DFT results

Experiment gives undoped B (β-rhombohedral, R-3m) a band gap of 1.56 eV (intrinsic, approximate). According to DFT-PBEsol, a substitutional Ge dopant (6-fold site) in alpha-boron (#166) (on 1 of 48 sublattice sites) has a computed widest gap near the Fermi level of 0.930 eV and a computed gap between filled and empty levels of 0.000 eV.
At the DFT (r2SCAN) level, a neutral interstitial H atom in La2Ru5Si4 (#69) (33-site supercell, all Δμ = 0 relative to the elemental phases) shows a defect formation energy of -0.49 eV.